Q: What does TASK give for a Si vacancy near the interface of HfO2/SiO2 on Si0.75Ge0.25(001) strained to Si (1.7 Å into the Si0.75Ge0.25 from interface 1, the upper (001) face of Si0.75Ge0.25 against SiO2, at a site bonded to 1 Ge + 3 Si) (remark: one site in one model; one charge is only metastable; a nearby site is lower; a lower state of another sort isn't counted; includes a wider rearrangement of the stack; not converged with the cell's size; an unsure charge correction; the same calculation in HSE06 missed its lab check)?
A: The ε(0/-4) − E_VBM, Si0.75Ge0.25 is -0.11 eV and the ε(-2/-4) − E_VBM, Si0.75Ge0.25 is -0.72 eV.

Task: estimate the HISS result for a Si vacancy near the interface of SiO2 on Si0.75Ge0.25(001) strained to Si (8.9 Å into the Si0.75Ge0.25 from interface 2, at a site bonded to 1 Ge + 3 Si) (remark: one site in one model; not converged with the cell's size; the same calculation in HSE06 missed its lab check).
Answer: ε(+1/0) − E_VBM, Si0.75Ge0.25 0.17 eV